Computed values

DFT (r2SCAN) predicts that MgAuF4 (P21/c) (remark: without LO-TO splitting) has an ω_max(Γ) of 491 1/cm.
DFT (r2SCAN) predicts that lanthanum lutetium vanadium oxide (LaLuV₂O₈) (I4̄m2) (+0.5% biaxial strain in the (001) plane) has a lowest optical phonon frequency at Γ (imaginary shown as negative) of 84.74 1/cm, a ⟨ε∞⟩ of 4.015, a long-wavelength index of refraction (isotropic average) of 2.004 and a birefringence n∥ − n⊥ relative to the optic axis of 0.194.
BEEF-vdW gives the Ru-Rh compound RuRh₃ (Cmmm) a ΔHf of 0.03 eV per atom.
DFT (r2SCAN) gives Hf₂VSi₂Ge (Cmmm) (on the lattice of Ti2VSi2Ge) an average DOS within approximately ±0.2 eV of the Fermi level of 0.485 states/eV per atom.
DFT (r2SCAN) predicts that titanium orthosilicate (I4₁/a) has a V/N of 8.9 Å3/atom.
DFT-PBEsol predicts that Ga2Al5P4Sb3 (R3m) has a V/N of 23.8 Å3/atom.
mBEEF gives the Ta-Nb-Ru-Pt compound TaNbRu₄Pt₂ (I4/mmm) an average DOS within approximately ±0.2 eV of the Fermi level of 0.677 states/eV per atom.
hybrid DFT (HSE06) predicts that Ca3AlO (Pm-3m) has an average DOS within approximately ±0.4 eV of the Fermi level of 0.453 states/eV per atom.
MACE-MPA-0 (machine-learned potential) gives the Li-Ag-Cu compound Li₅AgCu₄ (Cmmm) (-2.25% uniaxial strain along [100], other dimensions held) a lowest optical phonon frequency at Γ (imaginary shown as negative) of 62.61 1/cm.
DFT (r2SCAN) predicts that InAl₄P₄Sb (R3m) (-3% uniaxial strain along [11-20]) has a cell length a of 4.027 Å, a unit cell dimension c of 49.68 Å, a density ρ of 3.413 g cm⁻³, a mean nearest-neighbour distance of 2.398 Å, a shortest center-to-vertex distance in the P coordination polyhedron of 2.354 Å and a longest P–neighbour distance in the first coordination sphere of 2.504 Å.
DFT (r2SCAN) gives the Sr-Mg-Ag-In compound SrMgAg₂In₂ (P3̄m1) (+3% shear strain between [1-100] and [0001]) a lowest optical phonon frequency at Γ (imaginary shown as negative) of 50.24 1/cm.
hybrid DFT (HSE06) gives Cs₂SrMnI₅Br (I4mm) a highest Γ-point phonon frequency of the simulation cell of 156.8 1/cm and a largest local magnetic moment (spin contribution) of 4.650 μ_B.